Computed values

TcCaN2 (space group I-42d, no. 122) by r2SCAN meta-GGA -> calculated band gap 0.0 eV
Cr4Mg2ScLiSi4 (space group P4/nmm, no. 129) by r2SCAN meta-GGA -> calculated band gap 0.0 eV
TlO3H3 (space group R-3, no. 148), start: r²SCAN by GW (G0W0@r²SCAN) -> calculated band gap 2.6 eV
Y2BO3N (space group P3m1, no. 156) by HSE06 hybrid DFT -> calculated band gap 4.6 eV